Calculated properties

ZrTeHI (space group #160); BEEF-vdW; computed lowest direct bandgap 1.755 eV